First-principles data

gas-phase ion-pair formation e⁻ + SnMe2(SiH3) → SnMe2⁺ + SiH3⁻ + e⁻ by r2SCAN-D4//ωB97X-D3(BJ) (remark: not checked against measurements) => 0 K thermochemical threshold energy 7.94 eV
the gas-phase ion-pair formation e⁻ + FeCp(SiH3)(CO)2 → FeCp(CO)2⁺ + SiH3⁻ + e⁻ by PBE0-D3(BJ)//ωB97X-D3(BJ) (remark: not checked against measurements; the double hybrid and the other functionals disagree) => 0 K thermochemical threshold energy 8.09 eV
the gas-phase dissociative electron attachment e⁻ + RuOBr4 → RuBr4 + O⁻ by r2SCAN-D4//ωB97X-D3(BJ) (remark: not checked against measurements) => 0 K thermochemical threshold energy 2.15 eV
the gas-phase dissociative ionization e⁻ + CrO2HEt → CrO2Et + H⁺ + 2 e⁻ by PBE0-D3(BJ)//ωB97X-D3(BJ) (remark: not checked against measurements; the double hybrid and the other functionals disagree) => 0 K thermochemical threshold energy 15.66 eV
the gas-phase ion-pair formation e⁻ + InCl3(NHMe2) → InCl3⁻ + HNMe2⁺ + e⁻ by PBE0-D3(BJ)//ωB97X-D3(BJ) (remark: not checked against measurements) => 0 K thermochemical threshold energy 7.07 eV
the gas-phase dissociative ionization e⁻ + MoH2F4 → MoHF4⁺ (rearranged) + H + 2 e⁻ by PBE0-D3(BJ)//ωB97X-D3(BJ) (remark: not checked against measurements; lacks the spin-orbit correction) => 0 K thermochemical threshold energy 10.79 eV
dissociative electron ionisation of isolated HfF(NH3) (products: HfF, NH3⁺, 2 e⁻) by ωB97M-V//ωB97X-D3(BJ) (remark: not checked against measurements) => 0 K thermochemical threshold energy 10.97 eV
dissociative electron ionisation of an isolated SiOI2 molecule giving neutral SiOI, I⁺ and 2 outgoing electrons by B2GP-PLYP-D3(BJ)//ωB97X-D3(BJ) (remark: not checked against measurements) => 0 K thermochemical threshold energy 12.97 eV
dissociative attachment of a free electron to AlH2(OSiH3) (gas phase, products AlH(OSiH3)⁻ and H) by r2SCAN-D4//ωB97X-D3(BJ) (remark: not checked against measurements) => 0 K thermochemical threshold energy 2.22 eV
gas-phase dissociative electron attachment e⁻ + Mo(NtBu)2(NMe2)2 → Mo(NtBu)(NMe2)2 + NtBu⁻ by r2SCAN-D4//ωB97X-D3(BJ) (remark: not checked against measurements; a ground state's spin is unsure) => 0 K thermochemical threshold energy 4.67 eV
dissociative attachment of a free electron to SnHI (gas phase, products SnI⁻ and H) by PBE0-D3(BJ)//ωB97X-D3(BJ) (remark: not checked against measurements) => 0 K thermochemical threshold energy 0.86 eV
dissociative attachment of a free electron to C3F6 (gas phase, products CF2CFCF2⁻ and F), parent molecule: hexafluoropropene by ωB97M-V//ωB97X-D3(BJ) (remark: not checked against measurements) => 0 K thermochemical threshold energy 3.61 eV
dissociative electron capture by Ni(PH3) in the gas phase to form Ni⁻ and PH3 by ωB97M-V//ωB97X-D3(BJ) (remark: not checked against measurements; unsure, as CCSD(T) disagrees; the double hybrid and the other functionals disagree) => 0 K thermochemical threshold energy -0.31 eV
gas-phase DEA reaction ZrOBr + e⁻ → ZrO + Br⁻ by ωB97M-V//ωB97X-D3(BJ) (remark: not checked against measurements; a ground state's spin is unsure; spin-contaminated) => 0 K thermochemical threshold energy 0.86 eV
dissociative (e,2e) reaction of gas-phase WCl5(SH) leading to atomic Cl and rearranged WCl4(SH)⁺ by r2SCAN-D4//ωB97X-D3(BJ) (remark: not checked against measurements) => 0 K thermochemical threshold energy 10.10 eV
reaction BCl2(NSi2H6)(g) + e⁻ → BCl2(g) + NSi2H6⁻(g) by B2GP-PLYP-D3(BJ)//ωB97X-D3(BJ) (remark: not checked against measurements) => 0 K thermochemical threshold energy 2.91 eV